hexagonal Ga2S3 [P61], Bi substituting for S (site 3 of 3), 1 in 18
functional: MS-PBEl
remark: doubtful: it includes the strain energy of another functional's geometry
substitution energy E_sub: 2.2 eV

ZrF4 [P21/c], (001) surface, 11.5 Å film
functional: HSE06
mean nearest-neighbor separation: 2.014 angstrom
distance between the top and bottom atomic planes of the slab: 12.27 angstrom
min. internuclear distance: 1.872 angstrom

Sc2CoAl3 [P63/mmc, hexagonal]
functional: MACE-MPA-0 (machine-learned potential)
Voigt–Reuss–Hill shear modulus: 64.09 GPa
polycrystalline Young's modulus (Hill): 160.8 GPa
elastic tensor component C11: 179.1 GPa
elastic tensor component C12: 65.87 GPa
elastic tensor component C13: 71.27 GPa
elastic tensor component C33: 213.1 GPa

WMo2O6 [P42/mnm], (100) surface, 9.8 Å film
functional: HSE06
calculated E_gap: 0.0 eV

MgZn5S4Se2 [Cm]
functional: HSE06
calculated width of the largest electronic gap close to E_F: 3.073 eV
calculated HOMO-LUMO gap: 3.073 eV

TaMoS2Se2 [P3m1, trigonal], Sb on the Se site (site 1 of 4), site fraction 1/12
functional: vdW-DF-cx
remark: doubtful: it includes the strain energy of another functional's geometry
substitution energy E_sub: 2.0 eV

Mg2ZnS2Se [I4mm]
functional: PBEsol
a: 3.705 angstrom
unit-cell parameter c: 15.58 angstrom
mass per unit volume: 3.992 g/cm^3
mean nearest-neighbor separation: 2.518 angstrom
mean interatomic distance between zinc and its 6 nearest neighbouring atoms: 2.597 angstrom

Ga3As2Sb [P-4m2, tetragonal]
functional: WC
calculated HOMO-LUMO gap: 0.000 eV

(110)-oriented Ba2MgSeO6 surface [Fm-3m, cubic], 5.6 Å slab
functional: HSE06
CBM depth below vacuum: 3.2 eV

Ba2SeTe [R-3m], (11-20) surface, 19.0 Å film
functional: vdW-DF3-opt2
calculated E_gap: 1.4 eV

ZrFe3B2 [P6/mmm], Cu substituting for Fe, 1 in 18
functional: r2SCAN+rVV10
electronic density of states near the Fermi level (within about 0.4 eV): 0.616 states/eV per atom
spin polarization P close to the Fermi level: -37.40 %
net spin magnetic moment per cell: 19.12 Bohr magnetons
maximum site-projected spin moment: 1.674 Bohr magnetons

ScZr3Cu4 [P4/mmm]
functional: SevenNet-0 (machine-learned potential)
softest optical mode frequency at q = 0 (negative if unstable): 51.38 cm^-1